We ran HSE06 on a (11-20)-oriented IrCo4Ni3 surface in P3m1, no. 156 (3.8 Å film) and found that its calculated band gap is 0.00 eV.
We ran HISS on a nanosheet of TiV2Se6 in C2/m, no. 12 (2 layers) (remark: doubtful: the cells may be in different spin or electronic states, so their differences needn't come from the stated change) and found that its maximum site-projected spin moment is 1.827 μ_B.
When Au on the Ni site in NiCo2Ge2 in P-6m2, no. 187 (1 in 6) is calculated with PET-OMat-S (machine-learned potential) (remark: not the ground state), the substitution energy E_sub is 2.08 eV.
When a (001) film of Y2NiSi2 (about 9 Å thick (on the ordered crystal's own axes), with Lu for the outermost Y) is calculated with PBEsol, the ⟨dNN⟩ is 2.560 angstrom, the geometric thickness (center to center of the outermost atoms) is 6.749 angstrom and the distance from a substituted site to the nearest host atom in the film is 2.835 angstrom.
We ran TASK on CrMn2Si in P4/mmm, no. 123 and found that its density of states N(E) averaged over approximately EF ± 0.2 eV is 0.518 states/eV per atom and its average electron speed at the Fermi level is 2.908 10⁵ m/s.
When a neutral Zn vacancy in Rb2ZnGe in Cmcm, no. 63 (32-atom cell) is calculated with r2SCAN, the average outward movement of the atoms coordinating the defect site is -0.158 angstrom and the greatest distance moved by any host atom is 0.168 angstrom.
We ran SevenNet-0 (machine-learned potential) on Sc4SiGe3O14 in P1, no. 1 and found that its mean atomic volume is 12.5 Å³ per atom.
We ran HSE12s on a (11-20)-oriented YAgAl surface in P-6m2, no. 187 (4.6 Å film) (remark: doubtful: it includes the strain energy of another functional's geometry) and found that its E_surf is 1.30 J/m^2.
We ran PBEsol on the (100) surface of BaFe2Se4 in I4/m (11.5 Å film) and found that its density of states N(E) averaged over approximately EF ± 0.2 eV is 0.689 states/eV per atom, its near-EF spin polarization is -47.90 % and its maximum site-projected spin moment is 0.815 μ_B.
When a (11-20)-oriented TlCdCrCl6 surface in P312, no. 149 (9.7 Å film) is calculated with HSE12 (remark: doubtful: it includes the strain energy of another functional's geometry), the E_surf is 0.22 J/m^2.
When a (100)-oriented Co2Pt4Ni3 surface in C2/m, no. 12 (12.2 Å film) is calculated with PBEsol, the E_surf is 2.41 J/m^2.
We ran r²SCAN+D3(BJ)-ATM on MgZn2O3 in P-3m1, no. 164 and found that its mean atomic volume is 9.5 Å³ per atom.